Computed values

With r2SCAN, we obtain for an O atom (bonded to 2 In and 1 Ga; 3.05 Å from the defect) at an O vacancy holding one H (charge +1; as H on metal; the missing O was bonded to 2 In and 1 Zn; nearest metals In at 1.9 Å, In at 2.2 Å, Zn at 3.0 Å, Ga at 3.2 Å and In at 3.7 Å) in a-In–Ga–Zn–O with cation ratio In:Ga:Zn = 3:1:1 (remark: not checked against measurements; a learned potential made the glass; includes a lasting rearrangement of the glass; without the cell's charged background, about 0.2 eV higher per unit of positive charge; with the core hole its sign may differ) an initial-state O 1s binding-energy shift (relative to its element's mean in the defect-free film) of 0.25 eV and an initial-state O 1s binding-energy shift (relative to the same atom without the defect) of -0.03 eV. Calculations on gaseous FeCpMe(CO)⁺ (cation of: carbonyl(cyclopentadienyl)(methyl)iron) with ωB97M-V//ωB97X-D3(BJ) (remark: a ground state's spin is unsure) yield a ground-state spin multiplicity of 4. Calculations on a parallel bilayer of SnS2 on GaS midway between AbbA BcA and AbbA CaB stacking (sites lettered from the bottom, anions in capitals, strained to a common lattice) with r2SCAN+rVV10 (remark: not checked against measurements) yield an energy relative to AbbA BcA stacking of 15.19 meV per unit cell, an interlayer spacing between the facing atomic planes of 3.261 Å and an electrostatic potential step (vacuum above minus below) of -15.1 mV. With PBEsol, we obtain for intergranular aluminum vacancy transport in CsCl-type RuAl along the Σ3 (111)[1-10] symmetrical tilt boundary (remark: not checked against measurements; not relaxed in its magnetic state) a migration barrier in the easiest direction minus the bulk's of -0.36 eV and a migration barrier in the easiest direction minus the bulk's, plus the segregation energy of -1.70 eV. With rev-vdW-DF2, we obtain for Ir on Pd's site in free-standing monolayer PdSe2 (pentagonal) (remark: a lower bound, as the guest's own compounds aren't counted; not checked against measurements) a formation energy when neutral (Se-rich, with Ir from fcc Ir) of 1.08 eV and a formation energy when neutral (Pd-rich, with Ir from fcc Ir) of 1.46 eV. Calculations on the elementary step COOH* → CO* + OH* on RhAl(110) with mixed Al/Rh termination with RPBE//rev-vdW-DF2 (remark: not checked against measurements) yield a reaction energy (each species adsorbed separately) of -0.84 eV. With TASK, we obtain for oxygen vacancy near the a-SiO₂/a-InGaZnO₄ interface (at a depth of 4.2 Å in amorphous InGaZnO₄ from interface 1, with 1 Ga and 2 In nearest neighbors) (remark: one site in one model; a metastable level in HSE06; the glass itself may hold the carrier; a nearby site is lower; a lower state of another sort isn't counted; a lower structure may be missing; the same calculation in HSE06 missed its lab check) a transition level above valence band of amorphous InGaZnO4 (+2/+1) of 2.20 eV. With r2SCAN+rVV10, we obtain for the reaction Hf(OiPr)4 → C12H27HfO4* + H* (by C-H scission; Hf(OiPr)4 = tetraisopropoxohafnium) at a full inhibitor layer of bis(dimethylamino)dimethylsilane (bound by SiMe2(NMe2)2 → SiC4H12N* + C2H6N*; 1.3 per nm²) on bare W(110) (1.48 nm² cell) (remark: not checked against measurements; the inhibitors move aside, over an unknown barrier) a reaction energy (from the separated reactants to the adsorbed products) of -0.57 eV. Calculations on a Zn atom (bonded to 3 O; 3.20 Å from the defect) at interstitial H (charge +1; as a hydroxyl; nearest metals Ga at 2.4 Å, Zn at 2.5 Å, Zn at 2.7 Å, Zn at 2.7 Å and Zn at 3.2 Å) in low-density amorphous structure of InGaZnO₄ at 4.75 grams per cubic centimetre with LAK on r2SCAN geometries (remark: such values missed their lab check; a learned potential made the glass) yield a quadrupole coupling C_Q of ⁶⁷Zn of 57.5 MHz. With RPBE//rev-vdW-DF2, we obtain for the reaction 3/2 RhSi(s) + Rh(CH2CHCH2)3(g) → 1/2 Rh5Si3(s) + 21/4 C(s) + 15/4 CH4(g) (remark: this method missed its lab check, putting depositions too far uphill) an electronic reaction energy of -5.33 eV, a reaction free energy with each gas at 1 bar (200 °C) of -7.07 eV, a reaction free energy with each gas at 1 bar (300 °C) of -7.40 eV and a reaction free energy with each gas at 1 bar (400 °C) of -7.71 eV. Calculations on Ti4 cluster adsorbed on clean GaN(10-10) (before reaction with the surface) with r2SCAN+rVV10 (remark: this method missed its lab check; a much lower form may have been missed; rests on an intact structure that is metastable against reacting with the surface; the flat form isn't level) yield an energy of the heaped or upright form less the flat-lying form of 2.63 eV. With B2GP-PLYP-D3(BJ)//ωB97X-D3(BJ), we obtain for the gas-phase dissociative electron attachment e⁻ + Zr(MeCp)2Me(OMe) → Zr(MeCp)2Me⁻ + OCH3 (remark: not checked against measurements; a ground state's spin is unsure) a thermochemical threshold energy at 0 K of 4.17 eV. With PBEsol ΔSCF on r2SCAN geometries, we obtain for O replacing F in calcium fluoride (CaF₂) [Fm-3m] (charge -1, atom: Ca with 1 O at 2.22 Å and 7 F at 2.38 to 2.49 Å, 2.2 Å from the defect) (remark: such values missed their lab check, which had only other elements) a core-level Ca 2p binding-energy shift (relative to the perfect crystal) of -1.46 eV. With B3LYP-D4/C-PCM, we obtain for the second transition state in the aqueous cleavage of the Si-N bond of Si(NHSiH3)2(NH2)-NH2 (a cluster model of silicon nitride) by acid hydrolysis with H3O⁺ (3 further explicit waters, etchant at 1 mol/L, associative path; at this point: H transfer) a Si-N distance (bond to the leaving group) of 1.755 Å and a magnitude of the imaginary frequency of 202 cm-1. With r2SCAN on r2SCAN+rVV10 geometries, we obtain for an I atom (bonded to Ge; one of 4 alike) of gaseous germanium tetraiodide (GeI4) (isolated molecule) a Bader charge of I (ground state) of -0.24 e and a Bader charge of I (with the core hole, counting its charge) of 0.27 e. Calculations on a single gallium atom adsorbed on a suspended GaSe monolayer with r2SCAN+rVV10 (remark: such values missed their lab check) yield a transition level above valence band (+1/0) of 1.89 eV, a transition level below conduction band (+1/0) of 0.70 eV, a transition level relative to the vacuum level (+1/0) of -4.19 eV, a transition level above valence band (0/-1) of 2.05 eV, a transition level below conduction band (0/-1) of 0.54 eV and a transition level relative to the vacuum level (0/-1) of -4.03 eV.